Computed values

Formula & Case & Functional & Remark & Isotropic hyperfine constant A_iso of ¹¹⁵In [MHz] & Weakest principal hyperfine coupling to the indium-115 nucleus [MHz] & Principal value of A(¹¹⁵In) with the second-largest magnitude [MHz] & Principal ¹¹⁵In hyperfine coupling constant of greatest magnitude [MHz] \\
\hline
low-density a-InGaZnO₄ (ρ = 5.24 g/cm³) & In atom (neighbours O at 1.99, 2.03, 2.07 and 2.11 Å; nearest metal Zn at 3.27 Å; 4.49 Å from the defect) at an O vacancy (charge +1; the missing O was bonded to 2 In, 1 Ga and 1 Zn; nearest metals Ga at 1.8 Å, Zn at 2.3 Å, In at 2.4 Å, In at 3.1 Å and Ga at 3.7 Å) & LAK on r2SCAN geometries & not checked against measurements; a learned potential made the glass; the isotropic part lacks core polarization; this form is never the stable one in HSE06 & 87.0 & 85.0 & 86.0 & 90.0 \\